First-principles data

## HfAu2Zn (Fm-3m)
r²SCAN+rVV10 results
bulk modulus: 161 GPa

## LiRhIn2 (Fm-3m)
r²SCAN+rVV10 results
V/N: 16.7 Å^3/atom

## SrAlGeH (11-20) (P3m1, No. 156)
r²SCAN+rVV10 results
E_vac − E_VBM: 4.11 eV

## LuGaCl (P-3m1, No. 164)
r²SCAN+rVV10 results
sliding energy barrier: 1.61 meV Å⁻²
sliding energy barrier (higher value if there are two interlayer gaps): 1.61 meV Å⁻²